- low-density a-InGaZnO4 (ρ = 4.75 g/cm³), Ga atom (bonded to 5 O at 1.83 to 2.15 Å), pristine, quenched model 7: r2SCAN with semicore states (remark: such values missed their lab check; a learned potential made the glass) C_Q (e²qQ/h) of ⁷¹Ga 11.0 MHz